r²SCAN+rVV10 run on zinc-blende LiF [F-43m] finished: relative energy of the rock-salt form = -56 meV per atom
r²SCAN+rVV10 run on lithium bromide [F4̄3m] finished: relative energy of the rock-salt form = -16 meV per atom